Mo (Im-3m), Al_Mo + H_i defect complex, supercell of 108 sites, pair distance 2.83 Å, 2 shared host neighbours, H with 4 neighbouring Mo by r2SCAN (remark: not checked against measurements) -> pair binding energy (positive when binding is favorable) 0.103 eV
clean Ge(001)-(2×1) apart from the reaction site, reaction B(C2H5)2* → BC2H5* + H* + C2H4(g) (β-hydride elimination; the group's β H atom goes to a surface Ge atom that is three or more bonds from its site) at the two atoms of one dimer (Ge-B(C2H5)2 and Ge-H), surface supercell of 2.56 nm² by r²SCAN+rVV10 (remark: its electronic state is in doubt; the saddle covers only part of the step) -> ZPE contribution to the activation energy -0.20 eV
gaseous Si(NEtMe)(OMe)2, name: (ethylmethylamido)dimethoxosilicon by binary-encounter-Bethe (BEB) theory on G0W0 levels//ωB97X-D3(BJ) (remark: not checked against measurements) -> electron ionization (EI) cross-section peak energy 76 eV
Si(100)-(2×1), with one H on each dimer atom, band of the umbrella of CH3 bonded to C (4 modes per cell) at the reacting site after the step Si-H* + Ir(acac)3 → Si-Ir(acac)2* + Hacac, 1.2 nm² cell by PBEsol (remark: the product may have lower forms) -> ω_harm (intensity-weighted mean) 1318 cm-1
monoclinic HfO2 (P21/c), Sr on Hf's site next to a vacancy of O, charge -1, spin 1/2, on the O site with 3 Hf at a mean 2.08 Å, about C1 symmetry, nucleus: Hf with 7 O at 2.03 to 2.25 Å, 3.52 Å from the atom with the most spin by DD-PBE0 on HSE06 geometries (remark: hardly checked against measurements for such a metal; the orbital term is left out, and may be large; the isotropic part lacks core polarization) -> ¹⁷⁷Hf isotropic hyperfine parameter a_iso 16.1 MHz, dipolar ¹⁷⁷Hf hyperfine coupling constant T (A∥ = a_iso + 2T) 0.66 MHz
monoclinic (P21/c) Hf0.5Zr0.5O2 with La on 3.12% of the cation sites and F on 1.56% of the anion sites, stress-free, one quasi-random Zr16Hf15LaO63F cell by HSE06 on r²SCAN+rVV10 geometries (remark: not checked against measurements) -> theoretical band-gap energy (counting any defect levels) 5.4 eV
amorphous mixed oxide of indium, gallium and zinc in the atomic proportions 3:2:1, O atom (bonded to 2 In and 1 Ga; 3.29 Å from the defect) at interstitial H (charge -1; as a hydroxyl; nearest metals In at 2.6 Å, Zn at 2.6 Å, In at 2.7 Å, Ga at 2.8 Å and Ga at 3.0 Å) by LAK on r²SCAN geometries (remark: such values missed their lab check; a learned potential made the glass; it may ionize in a larger cell; metals trap two of the electrons, and in HSE06 such forms are almost never as stable as charge +1) -> C_Q (e²qQ/h) of ¹⁷O 4.41 MHz
α-cristobalite SiO2(101) at a single-silanol coverage of 4.9 groups/nm², etch step (*O)2SiCl2 + Cl2(g) → (*O)SiCl3 + *OCl (Cl2 breaking the Si-O back bond; once the site has reacted with 1 HCl), in-plane cell area of 1.63 nm² by r²SCAN+rVV10 (remark: this method missed its lab check on barriers; a lower path may exist) -> intrinsic activation barrier (referenced to the adsorbed reactants) 2.87 eV, barrier height relative to the separated reactants 2.48 eV, Ea,rev 1.27 eV, overall energy barrier (largest rise from any state to a later one) 2.87 eV
aqueous Zr–O cleavage reaction between NH2OH (reacting at its O site) and Zr(OH)3-OZr(OH)3 (a molecular model of ZrO2), 1 M etchant, 3 more waters treated explicitly, bond from the metal to the incoming group forms first by PBE0-D3(BJ)/SMD//B3LYP-D4 (remark: this method missed its lab check; the change with temperature is unreliable; the metal has fewer neighbors than in many solids, so may react far more easily than its film; the metal may hold too few waters; ωB97M-V's barriers on metals are below measured ones; forms with a further bridge, which can be much lower, were left out) -> log10 of the reaction rate per bond in 1/s from the Eyring equation at 80 °C with 1 M etchant 6.2
one Pt atom on free-standing pristine monolayer WSe2 in the 1H phase, under 4% biaxial tension, adsorbed state, relaxed by r²SCAN+rVV10 -> QTAIM charge of Pt -0.17 e, atomic moment of platinum by Hirshfeld analysis 0.00 μ_B, total spin moment M_tot 0.0 μ_B, minimum Pt–Se distance 2.42 Å, minimum Pt–W distance 2.67 Å
gaseous Yb(hmds)2(tmeda), corresponding to the crystal of space group C2/c with a primitive cell of 2 formula units by rev-vdW-DF2 -> magnitude of the molecular dipole 7.74 D, Yb-N bond length (avg.) 2.434 Å
atomic H adsorbed on Al-terminated θ-CuAl2(001) precovered with 1.1 iPr-amd per nm², 1.83 nm² cell, iPr-amd: N,N'-diisopropylacetamidinate by r²SCAN+rVV10//rev-vdW-DF2 (remark: the same calculation in rev-vdW-DF2 missed its lab check on clean surfaces; the clean surface's cell may differ in width) -> ΔE_ads relative to the clean surface (positive = weaker adsorption) -0.11 eV